## BeMg$_{3}$S$_{4}$ (space group I$\bar{4}$2m)
SG4 results
mean electron mass: 0.44 m_e

## lead telluride (space group Cmcm), substitutional Bi impurity at the Te site (Bi$_{\mathrm{Te}}$), 1 in 16
vdW-DF-cx results
remark: doubtful: it includes the strain energy of another functional's geometry
substitution energy: 1.2 eV

## KCuTe (space group P-6m2)
DFT-LDA results
hole mass (harmonic mean over directions): 0.235 m_e

## HfZr6In (space group P4/mmm), neutral Zr vacancy (next to 4 In and 8 Zr), 32-atom cell, from the pure elements
PET-OMAD-S (machine-learned potential) results
defect formation energy: 1.7 eV

## ZrAg$_{2}$ (space group I4/mmm), (100) surface, 5.3 Å film
PET-OMAD-S (machine-learned potential) results
surface energy: 1.7 J/m2

## KZnSb (space group P$\bar{6}$m2), (11$\bar{2}$0) surface, 9.0 Å film
DFT (PBEsol) results
surface energy: 0.5 J/m2

## titanium ditelluride (space group P6$_{3}$mc)
HSEsol results
remark: doubtful
density of states within about 0.4 eV of the Fermi level: 0.273 states/eV per atom

## La$_{10}$Ge$_{3}$As$_{3}$ (space group P$\bar{6}$2m), substitutional Pb impurity at the Ge site (Pb$_{\mathrm{Ge}}$), 1 in 6
r²SCAN+rVV10+SOC results
density of states within about 0.4 eV of the Fermi level: 0.907 states/eV per atom

## sodium bismuth titanate (space group P4mm), neutral Na vacancy defect (v$_{\mathrm{Na}}$), 40-atom cell
r²SCAN+D3(BJ)-ATM results
remark: doubtful: the moment doesn't fit the electron count, so bands are partly filled on this k-mesh
net spin moment of the cell: 0.813 μB
largest spin moment on one atom: 0.065 μB

## K$_{2}$CdP$_{2}$O$_{7}$ (space group C2/c)
HSE06 hybrid DFT results
theoretical widest gap near the Fermi level: 5.924 eV
theoretical gap between filled and empty levels: 5.924 eV

## SC16 GaAs (space group Pa-3), Pt substituting for Ga, 1 in 32
r2SCAN meta-GGA results
lattice constant a: 6.956 Å
mean distance from the doped site to its 4 nearest neighbours: 2.451 Å
change in volume per atom: -0.266 %

## ZrNbW$_{4}$ (space group F$\bar{4}$3m), neutral Zr vacancy defect (v$_{\mathrm{Zr}}$), 24-atom cell, from the pure elements
PET-OMAD-S (machine-learned potential) results
defect formation energy: 5.7 eV

## TaRhP (space group Pnma), (001) surface, 3.6 Å film
vdW-DF2 results
work function: 4.3 eV

## Ba$_{5}$Sr$_{2}$Au$_{2}$ (space group P$\bar{3}$m1), (11$\bar{2}$0) surface, 4.5 Å film
BEEF-vdW results
theoretical band gap: 0.0 eV

## ZrPtS$_{3}$Te (space group P3m1), neutral S-on-Te antisite (S$_{\mathrm{Te}}$), 24-atom cell
vdW-DF-C09 results
theoretical widest gap near the Fermi level: 0.210 eV
theoretical gap between filled and empty levels: 0.210 eV

## TiVC (space group I$\bar{4}$m2), neutral C vacancy defect (Va$_{\mathrm{C}}$) (next to 2 Ti and 4 V), 30-atom cell
r²SCAN+D3(BJ)-ATM results
remark: doubtful: the average over energy may be far from the value at the Fermi level itself, and can even change the other way
density of states within about 0.4 eV of the Fermi level: 0.635 states/eV per atom

## MgCd$_{5}$STe$_{5}$ (space group P3m1), neutral Cd vacancy defect (v$_{\mathrm{Cd}}$) (site 2 of 5), 36-atom cell
r²SCAN+D3(BJ)-ATM results
remark: doubtful
net spin moment of the cell: 0.222 μB
largest spin moment on one atom: 0.046 μB

## Bi2MnNiO6 (space group P21/c), neutral Ni vacancy, 40-atom cell, from the pure elements
r2SCAN meta-GGA results
defect formation energy: 2.9 eV

## Ba$_{3}$Ag$_{2}$Sn$_{2}$, slab model of the (001) surface, about 8 Å thick (on the ordered crystal's own axes)
DFT (PBEsol) results
lattice constant a: 4.926 Å
lattice constant b: 12.35 Å
mean distance to the nearest neighbour: 2.995 Å
height between the outermost atoms: 5.771 Å

## In$_{2}$S$_{2}$Te (space group I4$_{1}$md), substitutional O impurity at the S site (O$_{\mathrm{S}}$), 1 in 12
HSE12 results
theoretical widest gap near the Fermi level: 2.665 eV
theoretical gap between filled and empty levels: 2.665 eV

## alpha-nickel(II) sulfide, under -1.5% of biaxial strain in the (0001) plane
DFT (PBEsol) results
lattice constant a: 3.355 Å
lattice constant c: 5.154 Å
lab value: unstrained NiS (hexagonal, P63/mmc): a = 9.616 Å

## gallium niobate (space group I4$_{1}$md), (110) surface, 9.3 Å film
DFT (PBEsol) results
theoretical band gap: 2.5 eV

## Ga$_{5}$As$_{3}$Sb$_{2}$ (space group I$\bar{4}$m2), (100) surface, 8.3 Å film
HSE06 hybrid DFT results
surface energy: 0.6 J/m2

## Ta$_{5}$Cu (space group P$\bar{1}$)
PET-OMat-S (machine-learned potential) results
volume: 17 Å³/atom